First-principles data

We ran RPBE//rev-vdW-DF2 on the reaction CH3CHC(O)CHCHCHCH* → CH3CHC(O)CHCHCHC* + H* on Rh(111) and found that its transition-state energy relative to the adsorbed reactant is 0.43 eV.
We ran optB88-vdW//rev-vdW-DF2 on the reaction Ru(acac)2(CO)2* → Ru(acac)(CO)2* + acac* on Ru(0001) precovered with 7.5 H per nm² (1.59 nm² cell, acac: acetylacetonate) (remark: the same calculation in rev-vdW-DF2 missed its lab check on clean surfaces' barriers; the saddle is mainly another motion than the bond's breaking) and found that its transition-state energy relative to the adsorbed reactant is 0.74 eV.
We ran r²SCAN+rVV10//rev-vdW-DF2 on the decomposition of adsorbed CH2NH2 to adsorbed CH2NH and adsorbed H on silicon-terminated HfSi(210) (indexed with b < c < a) (remark: the same calculation in rev-vdW-DF2 missed its lab check) and found that its transition-state energy relative to the adsorbed reactant is 1.12 eV.
We ran rev-vdW-DF2 on the adsorbed-state dissociation Hf(N(CH3)2)(NH)* → Hf(NH)* + N(CH3)2* on HfN(100) terminated by both Hf and N (remark: this method missed its lab check; the program warned about an electronic state) and found that its transition-state energy relative to the adsorbed reactant is 1.30 eV.
We ran optB88-vdW//rev-vdW-DF2 on the reaction CH2CCH* → CH2C* + CH* on Ru/Si-terminated CsCl-type RuSi(110) (remark: the same calculation in rev-vdW-DF2 missed its lab check) and found that its transition-state energy relative to the adsorbed reactant is 0.92 eV.
When the surface reaction MoO2F2_ads → MoOF2_ads + O_ads on single-crystal Mo(111) is calculated with rev-vdW-DF2 (remark: this method missed its lab check), the transition-state energy relative to the adsorbed reactant is 0.71 eV and the TS energy vs. gas-phase reactant is -4.78 eV.
We ran RPBE//rev-vdW-DF2 on the reaction SiF2N(CH3)2* → N(CH3)2* + SiF2* on Si-terminated CoSi2(111) and found that its transition-state energy relative to the adsorbed reactant is 0.92 eV.
We ran optB88-vdW//rev-vdW-DF2 on the dissociation of adsorbed Al(CH3)F2 into adsorbed AlF2 and CH3 on the Al-terminated RuAl(100) surface (remark: the same calculation in rev-vdW-DF2 missed its lab check) and found that its transition-state energy relative to the adsorbed reactant is 1.46 eV and its TS energy vs. gas-phase reactant is -1.03 eV.